## hexagonal NbMoCN (space group P63mc, #186)
PET-MAD-S 1.6 (machine-learned potential) results
remark: without LO-TO splitting
highest zone-center phonon frequency: 645 cm⁻¹

## TiVSi4 (space group Amm2)
PET-OMAD-S (machine-learned potential) results
bulk modulus: 145 GPa